According to HSE06 ΔSCF on r2SCAN+rVV10 geometries, a surface Zn atom (bonded to 3 O, and to N of the adsorbate; 1.6 Å below the adsorbate-free surface's top heavy atom) beside reacted trisilylamine (split into H8NSi3 (on O and Zn) and H (on Ga)) on bare non-crystalline InGaZnO4 (adsorbate coverage of 0.86 per nm²) (remark: its lab check passed, but had no case like this; one small patch, and a learned potential made the glass; its calibration, in a metal, may not carry over; other products may be lower) has a Zn 2p3/2 BE (vs. E_vac of the adsorbate-free surface, one-point calibration to experiment) of 1027.59 eV.
At the PBEsol ΔSCF on r2SCAN+rVV10 geometries level, a surface Zn atom (bonded to 3 O, and to Cl of the adsorbate; 1.4 Å below the adsorbate-free surface's top heavy atom; one of 3 alike) beside reacted BCl3 (split into BCl (on O) and 2 × Cl (on Zn)) on ZnO(0001) (wurtzite, hydroxylated, 5.6 bridging OH/nm²) (adsorbate coverage of 0.92 per nm²) (remark: its lab check passed, but had no case like this; the slab has an unscreened polarization field; the slab's own field lowers the top's lines by roughly 0.2 eV against the substrate's; its calibration, in a metal, may not carry over; other products may be lower) shows a Zn 2p3/2 BE (vs. E_vac of the adsorbate-free surface, one-point calibration to experiment) of 1024.49 eV.